1. tetragonal Zn2PdNb(110) [P4/mmm], slab thickness = 6.1 Å: rMS-RPBEl (remark: doubtful: it includes the strain energy of another functional's geometry) γ_surf 1.71 J/m2
2. orthorhombic GaNiYb(001) [Pnma], slab thickness = 3.7 Å: HSE (remark: doubtful: it includes the strain energy of another functional's geometry) γ_surf 0.91 J/m2